Calculated properties

r2SCAN+rVV10 run on Ni₃S₂ (101̄1)/MgAl₂Se₄ (0001) junction (remark: this method failed a lab check: work of separation) finished: work of separation W_sep = 0.304 J/m^2
r2SCAN+rVV10 run on AlP (110)/HfS₂ (0001) junction finished: work of separation W_sep = 0.220 J/m^2, smallest cross-interface atomic separation = 3.29 angstrom, interface dipole potential step ΔV = -0.0399 eV
a dielectric-dependent hybrid with spin–orbit coupling run on junction between β-(AlₓGa₁₋ₓ)₂O₃ (x = 0.125) and β-Al₀.₅In₀.₂₅Ga₁.₂₅O₃, (001) orientation, at the in-plane lattice constant of β-Al₀.₂₅Ga₁.₇₅O₃ (remark: this method failed a lab check: barrier for holes) finished: VBO (first layer relative to the second layer) = -0.0758 eV
r2SCAN run on Hf₄N₃ in R3̄m finished: frequency of the highest optical mode at q = 0 neglecting LO–TO splitting = 535 cm^-1
r2SCAN+rVV10 with HSE06 band edges run on Sb (0001) contact on AlGa₃N₄ (010) [wurtzite (11-20)] (remark: this method failed a lab check: a barrier's change between two metals on one substrate) finished: electron injection barrier = 1.81 eV, hole injection barrier = 1.92 eV
r2SCAN+rVV10 run on KBr (110)/KO (110) junction, coincidence cell 2 finished: work of separation W_sep = 0.588 J/m^2, smallest cross-interface atomic separation = 2.50 angstrom, interface dipole potential step ΔV = 0.877 eV
r2SCAN+rVV10 run on KMgF₃ (110)/CuGaSe₂ (110) junction finished: work of separation W_sep = 0.626 J/m^2, smallest cross-interface atomic separation = 2.00 angstrom, interface dipole potential step ΔV = -1.22 eV
r2SCAN+rVV10 run on P63/mmc Ti(0001) on P-4m2 CdZnTe2(100) [zincblende (110)] finished: smallest cross-interface atomic separation = 2.61 angstrom, interface dipole potential step ΔV = -0.0725 eV
r2SCAN+rVV10 with HSE06 band edges run on Se (101̄0)/GaAs (110) interface finished: VBO (film relative to the substrate) = -0.233 eV, CBO (film relative to the substrate) = 0.0366 eV
r2SCAN+rVV10 with HSE06 band edges run on MgBr2 on HfSe2 finished: CBO (top layer relative to the bottom layer) = 2.62 eV
r2SCAN+rVV10 run on Pnnm CaCl2(110) on P-4m2 InGaSb2(112) [zincblende (110)] finished: work of separation W_sep = 0.259 J/m^2, smallest cross-interface atomic separation = 2.72 angstrom, interface dipole potential step ΔV = 0.434 eV
r2SCAN+rVV10 run on Ba₂SnO₄ (001)/cubic C (100) junction finished: smallest cross-interface atomic separation = 2.99 angstrom